The (110) surface of Li (space group Fm-3m) (9.2 Å film) was studied in DFT-PBE, where its density of states within about 0.2 eV of the Fermi level equals 0.574 states/eV per atom. Within PBE+D3(BJ), ordered Zr0.5Ti0.5Br (space group P3m1) is found to have a volume of 22.4 Å³ per atom. Within DFT-PBE, Bi substituting for Si in Si4Ge3C (space group P-43m) (1 in 16) is found to have a substitution energy of 1.31 eV. ordered Sc0.75In0.25N (space group C2/m) was studied in DFT-PBEsol, where its volume equals 11.5 Å³ per atom. Within HSE06@PBE, the (100) surface plane of zirconia (space group Pca21) (13.3 Å film) is found to have an ionization energy of 8.44 eV. V_{O}⁰ (site 1 of 3) in titanium dioxide (space group C2221) (36-atom cell, O-rich) was studied in DFT (r2SCAN), where its formation energy equals 6.24 eV. A neutral H interstitial in fcc Ir (space group Fm-3m) (36-atom cell) was studied in DFT (LDA), where its density of states within about 0.4 eV of the Fermi level equals 0.952 states/eV per atom. Within DFT-PBE, the (11-20) surface plane of CNTi2 (space group R-3m) (7.6 Å film) is found to have a surface energy of 3.11 J/m². The (111) surface of Na2O (space group Fm-3m) (12.8 Å film) was studied in HSE06@PBE, where its computed smallest direct gap equals 3.029 eV. The (11-20) surface plane of AlGaNP (space group P3m1) (7.0 Å film) was studied in PET-OMat-S (machine-learned potential), where its surface energy equals 0.33 J/m². Re_{Mo} in 2H-molybdenum disulfide (1 in 8) was studied in HSEsol, where its computed widest gap near the Fermi level equals 0.641 eV, its computed gap between filled and empty levels equals 0.000 eV and its largest spin moment on one atom equals 0.337 μB. A (001)-oriented slab of molybdenum (about 11 Å thick, with W for the outermost Mo) was studied in DFT-PBEsol, where its work function equals 4.26 eV.